Calculated properties

When orthorhombic antipolar Hf$_{0.5}$Zr$_{0.5}$O$_2$ (space group No. 61, Pbca) containing scandium on 6.25% of its cation sites and charge-balancing oxygen vacancies on 1.56% of its O sites (clamped to the polar phase's (111) plane at +2% biaxial strain, in its own lowest orientation, one quasi-random Hf15Zr15Sc2O63 cell) is calculated with r2SCAN+rVV10, the mean Bader charge of Sc is 2.12 e, the mean Bader charge of Hf is 2.73 e, the mean Bader charge of Zr is 2.69 e and the mean Bader charge of O is -1.36 e. When orthorhombic antipolar ZrO$_2$ (space group No. 61, Pbca) containing scandium on 6.25% of its cation sites and charge-balancing oxygen vacancies on 1.56% of its O sites (clamped to the polar phase's (111) plane at 0% biaxial strain, in its own lowest orientation, one quasi-random Zr30Sc2O63 cell) is calculated with r2SCAN+rVV10, the mean Bader charge of Sc is 2.12 e, the mean Bader charge of Zr is 2.69 e and the mean Bader charge of O is -1.35 e.